First-principles data

rhombohedral Cd3 Sn2 Te5 [R$\bar{3}$m] was studied in PET-OMat-S (machine-learned potential) (remark: without LO-TO splitting), where its highest-frequency Γ mode without LO–TO splitting equals 129 cm^-1.

orthorhombic Al1 As1 Ga2 N2 [C222$_{1}$] was studied in DFT (r2SCAN) (remark: without LO-TO splitting), where its highest-frequency Γ mode without LO–TO splitting equals 631 cm^-1.

Within MACE-MPA-0 (machine-learned potential), orthorhombic Cu1 Mo4 Ni1 Pt2 [Amm2] (remark: without LO-TO splitting) is found to have a highest-frequency Γ mode without LO–TO splitting of 212 cm^-1.

rhombohedral K1 Na2 P1 [R3m] was studied in PET-MAD-S 1.6 (machine-learned potential) (remark: without LO-TO splitting), where its highest-frequency Γ mode without LO–TO splitting equals 241 cm^-1.

Within DFT (PBEsol), cubic F6 Nb1 Zn1 [Fm$\bar{3}$m] (remark: without LO-TO splitting) is found to have a highest-frequency Γ mode without LO–TO splitting of 666 cm^-1.

Within MACE-MPA-0 (machine-learned potential), tetragonal Cu2 Nb1 [I4/mmm] (remark: without LO-TO splitting) is found to have a highest-frequency Γ mode without LO–TO splitting of 197 cm^-1.

orthorhombic Ag1 Al1 Te2 [Pna2$_{1}$] was studied in MACE-MPA-0 (machine-learned potential) (remark: without LO-TO splitting), where its highest-frequency Γ mode without LO–TO splitting equals 296 cm^-1.

rhombohedral Au1 Ba1 Cu2 [R$\bar{3}$m] was studied in PET-OMat-S (machine-learned potential) (remark: without LO-TO splitting), where its highest-frequency Γ mode without LO–TO splitting equals 166 cm^-1.

Ti2WP2 [P4/mbm] was studied in PET-MAD-S 1.6 (machine-learned potential) (remark: without LO-TO splitting), where its highest-frequency Γ mode without LO–TO splitting equals 389 cm^-1.

Within DFT (PBEsol), La2CoLiC [P4/mmm] (remark: without LO-TO splitting) is found to have a highest-frequency Γ mode without LO–TO splitting of 730 cm^-1.

ScCu2O4 [I41/a] was studied in MACE-MPA-0 (machine-learned potential) (remark: without LO-TO splitting), where its highest-frequency Γ mode without LO–TO splitting equals 571 cm^-1.

Within SevenNet-0 (machine-learned potential), monoclinic Ga9 Mn3 Y1 [C2/m] (remark: without LO-TO splitting) is found to have a highest-frequency Γ mode without LO–TO splitting of 250 cm^-1.

tetragonal Ag2 Co1 O2 Se2 Sr2 [I4/mmm] was studied in SevenNet-l3i5 (machine-learned potential) (remark: without LO-TO splitting), where its highest-frequency Γ mode without LO–TO splitting equals 311 cm^-1.

orthorhombic Ni1 Pd4 Ru1 Si3 [Amm2] was studied in DFT (PBEsol) (remark: without LO-TO splitting), where its highest-frequency Γ mode without LO–TO splitting equals 390 cm^-1.

cubic Co2 Cu1 Sn1 [Fm$\bar{3}$m] was studied in DFT (PBEsol) (remark: without LO-TO splitting), where its highest-frequency Γ mode without LO–TO splitting equals 253 cm^-1.

Within hybrid DFT (HSE06), cubic Li1 Mg1 Pb1 Pt1 [F$\bar{4}$3m] (remark: without LO-TO splitting) is found to have a highest-frequency Γ mode without LO–TO splitting of 312 cm^-1.